First-principles data

Ta$_4$GaTe$_6$Se$_2$ in Imm2; r2SCAN+rVV10 (remark: the magnetic order is undecided); largest local moment: 0.18 Bohr magnetons; saturation magnetic polarisation J$_s$: 0.03 T; E(lowest non-FM order) − E(FM): 0.0 meV per magnetic atom
Fe$_{12}$SiB$_5$ in Immm; r²SCAN; largest local moment: 2.63 Bohr magnetons; saturation magnetic polarisation J$_s$: 1.82 T; abs((N_↑ − N_↓)/(N_↑ + N_↓)) at E$_F$: 44 %; E(lowest non-FM order) − E(FM): 85 meV per magnetic atom